Calculated properties

aqueous [Fe(C7H6N2)(OH)(H2O)4]²⁺, octahedral, sextet, ligand bound by 1 ring N, protonated at ring N; ligand, in any protonation state: benzimidazole | B3LYP-D4/C-PCM with 12 explicit outer waters | average distance from iron to the nitrogen donor in the ligand's ring: 2.111 angstrom | average Fe–OH bond length: 1.883 angstrom | Fe–water bond distance (avg.): 2.099 angstrom | hydrogen-bond number NHB (donor: solute, acceptor: outer waters): 9 | number of hydrogen bonds accepted from outer-sphere water molecules: 2
[Fe(C2H3N3)(H2O)5]2+ in water, octahedral, quintet, ligand bound by 1 ring N, protonated at ring N; ligand, in any protonation state: 1,2,4-triazole | B3LYP-D4/C-PCM with 12 explicit outer waters | average distance from iron to the nitrogen donor in the ligand's ring: 2.159 angstrom | Fe–water bond distance (avg.): 2.180 angstrom | hydrogen-bond number NHB (donor: solute, acceptor: outer waters): 10 | number of hydrogen bonds accepted from outer-sphere water molecules: 2
[Fe(C2H3N3)(OH)(H2O)4]2+ in water, octahedral, sextet, ligand bound by 1 ring N, protonated at ring N; ligand, in any protonation state: 1,2,3-triazole | B3LYP-D4/C-PCM with 12 explicit outer waters | average distance from iron to the nitrogen donor in the ligand's ring: 2.151 angstrom | average Fe–OH bond length: 1.853 angstrom | Fe–water bond distance (avg.): 2.105 angstrom | hydrogen-bond number NHB (donor: solute, acceptor: outer waters): 9 | number of hydrogen bonds accepted from outer-sphere water molecules: 3